| Compound | Space group | System | Method | Remark | Result |
|---|---|---|---|---|---|
| SiH2N(C(CH3)(NCH3))(CH3)* → SiHN(C(CH3)(NCH3))(CH3)* + H* on the Ru(10-15) surface | - | - | r2SCAN+rVV10//rev-vdW-DF2 | not checked against measurements | reaction energy (each species adsorbed separately) -0.62 eV |
| reaction Si(OH)3-SiH3 + H2O (Si-Si cleavage, aqueous, Si cluster model) | - | 2 further explicit waters, in pure water, associative path | ωB97M-V/SMD//B3LYP-D4 | this method missed its lab check | gas-phase electronic part of the Gibbs energy barrier at 25 °C 26.1 kJ/mol; continuum solvation part of the Gibbs energy barrier at 25 °C 7.2 kJ/mol; zero-point part of the Gibbs energy barrier at 25 °C 12.3 kJ/mol; thermal enthalpy part of the Gibbs energy barrier at 25 °C -7.3 kJ/mol; entropic (-TΔS) part of the Gibbs energy barrier at 25 °C 57.5 kJ/mol |
| amorphous In-Ga-Zn-O (In:Ga:Zn = 1:3:6) | - | Ga atom (bonded to 4 O; 3.73 Å from the defect) at an O vacancy holding two H (charge +2; as one H on metal and a hydroxyl; the missing O was bonded to 1 Ga and 3 Zn; nearest metals Ga at 1.8 Å, Zn at 2.1 Å, Zn at 2.3 Å, Zn at 2.8 Å and Zn at 3.3 Å) | LAK on r2SCAN geometries | such values missed their lab check; a learned potential made the glass; the structure isn't a minimum in HSE06 | quadrupole coupling C_Q of ⁷¹Ga 11.0 MHz |
| amorphous gallium zinc oxide with an atomic Ga:Zn ratio of 1:5 | - | Zn atom (bonded to 4 O at 1.96 to 2.02 Å), defect-free, quenched sample 1 | r2SCAN with semicore states | such values missed their lab check; a learned potential made the glass | quadrupole coupling C_Q of ⁶⁷Zn 17.0 MHz |
| low-density a-InGaZnO4 (ρ = 5.53 g/cm³) | - | O atom (bonded to 3 In and 1 Zn; 3.27 Å from the defect) at an O vacancy holding two H (charge +2; as one H on metal and a hydroxyl; the missing O was bonded to 1 In, 1 Ga and 1 Zn; nearest metals Zn at 1.9 Å, In at 2.1 Å, Ga at 2.7 Å, Zn at 3.4 Å and Zn at 3.4 Å) | DFT-r2SCAN | such values missed their lab check; a learned potential made the glass | quadrupole coupling C_Q of ¹⁷O 1.35 MHz; field-gradient asymmetry η 0.66 |
| the reaction H2* → 2 H* on Ni/Si-terminated NiSi(111) precovered with 5.2 H per nm² | - | 1.16 nm² cell | r2SCAN+rVV10//rev-vdW-DF2 | not checked against measurements; the layer rearranges into a higher form than its reference, and a lower one may exist; the search may have missed a lower arrangement of the layer | reaction energy (each species adsorbed separately) 0.06 eV |
| H2 adsorbed on fluorinated bixbyite In2O3(111) with 10.1 F per nm² | - | coverage 0.56 per nm², intact | r2SCAN+rVV10 | not checked against measurements; one of several forms of this termination | adsorption energy (negative if bound) -0.19 eV |
| RuAl | Pm-3m | in compression along [111], other stresses relaxed | DFT-r2SCAN | past the first instability in r2SCAN | strain energy (at 24% compressive strain) 1862.2 meV/atom; strain energy (at 26% compressive strain) 2352.7 meV/atom; strain energy (at 28% compressive strain) 2951.7 meV/atom; strain energy (at 30% compressive strain) 3684.7 meV/atom |
| aqueous cleavage of the Si-N bond of Si(NHSiH3)3-NH2 (a cluster model of silicon nitride) by NH2OH (by its O) | - | 3 further explicit waters, etchant at 1 mol/L, associative path | ωB97M-V/C-PCM//B3LYP-D4 | this method missed its lab check | Gibbs energy of the reactant complex relative to the separated reactants (25 °C) 29.4 kJ/mol; Gibbs energy of the first transition state relative to the separated reactants (Si-O forms, 25 °C) 87.0 kJ/mol; Gibbs energy of the intermediate relative to the separated reactants (adduct, 25 °C) 32.1 kJ/mol; Gibbs energy of the second transition state relative to the separated reactants (Si-N breaks, 25 °C) 29.0 kJ/mol; Gibbs energy of the product complex relative to the separated reactants (25 °C) -8.3 kJ/mol |
| gas-phase dissociative ionization e⁻ + GaCl(NEtMe) → Ga(NEtMe) + Cl⁺ + 2 e⁻ | - | - | CCSD(T)//ωB97X-D3(BJ) | not checked against measurements | thermochemical threshold energy at 0 K 15.33 eV |
| amorphous In-Ga-Zn oxide (In:Ga:Zn = 2:1:1) | - | H atom (neighbours Zn at 1.66 Å (which has 4 O), In at 1.84 Å (4 O); nearest O at 2.61 and 2.73 Å) at an O vacancy holding two H (charge 0; as two H on metals; the missing O was bonded to 1 In, 1 Ga and 2 Zn; nearest metals In at 1.9 Å, Ga at 2.0 Å, Zn at 2.1 Å, Zn at 2.2 Å and Zn at 3.6 Å) | HSE06 on r2SCAN geometries | such values missed their lab check, which had only other elements; a learned potential made the glass | quadrupole coupling C_Q of ²H 0.092 MHz; field-gradient asymmetry η 0.00 |
| Rh | Fm-3m | in shear on (111) along [-1-12], other stresses relaxed | DFT-r2SCAN | this method missed its lab check | ideal shear strength (first peak of the true stress) 20.8 GPa; ratio of the ideal strength to the shear modulus 0.144 |